HSE06 predicts that germanium-site aluminum in α-quartz germanium dioxide (charge +1, spin 1, about C2 symmetry, nucleus: Ge with 4 O at 1.71 to 1.86 Å, 1.86 Å from the atom with the most spin, mean of 2 alike) (remark: the isotropic part lacks core polarization) has a ⁷³Ge isotropic HF parameter a of 5.78 MHz and a ⁷³Ge axial hyperfine parameter b (defined by A∥ = a + 2b) of 0.18 MHz. DD-PBE0 on HSE06 geometries gives a pair made of substitutional boron and substitutional sulfur in Ge (germanium) (at the measured lattice, charge 0, spin 1/2, about Cs symmetry, nucleus: Ge with 4 Ge at 2.45 Å, 6.12 Å from the atom with the most spin, mean of 2 alike) (remark: the isotropic part lacks core polarization) a ⁷³Ge isotropic HF parameter a of -12.5 MHz and a ⁷³Ge axial hyperfine parameter b (defined by A∥ = a + 2b) of -1.04 MHz. HSE06 predicts that a pair made of germanium-site tin and a hydrogen interstitial in zinc-blende SiGe (an ordered alloy, charge 0, spin 1/2, about C3v symmetry, nucleus: Ge with 4 Si at 2.40 Å, 4.04 Å from the atom with the most spin, mean of 3 alike) (remark: this charge is never the stable one; sensitive to the k-mesh; rough, as it's sensitive to the k-mesh; the isotropic part lacks core polarization) has a ⁷³Ge isotropic HF parameter a of -4.15 MHz and a ⁷³Ge axial hyperfine parameter b (defined by A∥ = a + 2b) of -1.57 MHz.